First-principles data

At the PBE0@PBE level, WMoO6 (Pm) shows a calculated lowest direct band-gap energy E_dir of 4.566 eV.

According to B3LYP, LuScSi2O7 (C2, No. 5) ((010) biaxial strain, ε = -0.8%) has a calculated lowest direct band-gap energy E_dir of 7.067 eV.